First-principles data

crystal & system & theory & energy separation from the first inflection point to the first maximum [eV] \\
\hline
forsterite (Mg$_2$SiO$_4$) & element: Si, hole: whole & r²SCAN & 0.5 \\